Calculated properties

## trigonal KSrLaTi₂ReO₉ (P3c1)
r2SCAN+U results
compression modulus: 193 GPa

## monoclinic SrIr₂O₅ (C2/m)
r²SCAN results
remark: the magnetic order is undecided
net magnetic moment μ: 0.1 μ_B/atom

## orthorhombic Mn₃S₄ (Cmmm)
r2SCAN+rVV10 results
net magnetic moment μ: 0.0 μ_B/atom

## triclinic Cu₄AuPO₄ (P1̄)
r2SCAN+rVV10 results
crystal density: 7.22 g cm⁻³
energy above the convex hull of competing phases: 100 meV/atom
cohesion energy: 4.55 eV per atom
DOS at the Fermi level: 0.10 per eV per atom